With GGA-PBEsol, we obtain for the band of the symmetric C-H stretch of CH3 bonded to C (2 modes per cell) at the reacting site after the step O-SiMe3* + AlMe2(OiPr) → O-AlMe(OiPr)* + SiMe4 (earlier: SiMe3(NMe2) binds at O-H and loses NMe2 as HNMe2) on α-cristobalite SiO₂(101) with a single-silanol density of 4.9 nm⁻² (computational cell 1.6 nm² in area) (remark: the product may have lower forms) a mean length of the stretching bonds of 1.103 Å.